Compound & Symmetry & Functional & Result \\
\hline
CdHfO3 & No. 148 & HSE06 & calculated smallest direct band-gap energy E_g,dir 4.76 eV \\
Sr16Cu7FeO28 & No. 1 & HSE06 & ΔE_f -2.0 eV atom⁻¹ \\